Within r²SCAN+U, NpCl<sub>4</sub> (neptunium(IV) chloride) [I4<sub>1</sub>/amd, no. 141] is found to have an avg. Bader charge (Np) of 2.39 e and an avg. Bader charge (Cl) of -0.60 e.
Within DFT-r2SCAN, the Hf-Ni-Sn compound HfNi<sub>15</sub>Sn<sub>4</sub> [P4/mmm, no. 123] is found to have a plasma energy of 1.89 eV, a root mean square (RMS) electron velocity on the Fermi surface of 1.90 ×10⁵ m/s, a ρ<sub>0</sub> × λ of 31.4 ×10⁻¹⁶ Ω m², a ħω_p,min of 1.50 eV, a Drude plasma energy (maximum over directions) of 2.05 eV and a product of bulk resistivity and mean free path (ρ<sub>0λ</sub>) along the optimal axis of 27.7 ×10⁻¹⁶ Ω m².
Within DFT-r2SCAN, the Sc-Ru-Ga compound ScRu<sub>5</sub>Ga<sub>4</sub> [P4/mmm, no. 123] is found to have a modulus of rigidity of 88.7 GPa, an elastic modulus (E) of 232 GPa, a negative ratio of transverse to axial strain of 0.31, a D<sub>calc</sub> of 9.79 g/cm3, a bulk modulus of 202 GPa and an elastic anisotropy index Aᵁ of 0.12.
potassium cerium titanium sulfide (K<sub>3</sub>Ce<sub>3</sub>TiS<sub>8</sub>) [R-3m, no. 166] was studied in r²SCAN+rVV10, where its cerium 5d density of states at the Fermi energy per eV per cerium atom equals 0.043, its cerium 4f density of states at the Fermi energy per eV per cerium atom equals 2.34, its titanium 3d density of states at the Fermi energy per eV per titanium atom equals 0.61 and its sulfur 3p density of states at the Fermi energy per eV per sulfur atom equals 0.015.